DFT results

Bi2FeAlO6 [R3] (+4.5% shear strain between [1-100] and [0001]) was studied in PBEsol, where its max. atomic spin moment ms equals 3.947 μ_B, its energy difference ΔE with respect to the unstrained lattice equals 3.465 meV atom⁻¹ and its shear stress equals 2.041 GPa. hexagonal ZnCo [P-6m2] (+2.25% biaxial strain in the (0001) plane, other dimensions held) was studied in WC, where its magnetic moment per atom equals 0.64 μB per atom. hexagonal SnMn3 [P63/mmc] (+1% biaxial strain in the (0001) plane) was studied in LAK (remark: doubtful), where its density of electronic states g(E) within roughly 0.2 eV on either side of the Fermi level equals 0.682 states/eV per atom and its spin polarization near the Fermi level equals -24.82 %. tetragonal Ta2Zr [I4/mmm] (-3% uniaxial strain along [001]) was studied in PBEsol, where its mean transverse strain ε_trans equals 1.076 %.